DFT results

crystal, space group, theory, result
VMo2N4, Pm, DFT-r2SCAN, crystallographic density D_x 6.90 g/cm3; cohesive energy 5.79 eV per atom; density of states at the Fermi level 0.07 per eV per atom
(120)-oriented Fe4CoAl5 surface, P4/m, DFT-r2SCAN, specific surface energy 2.27 J m⁻²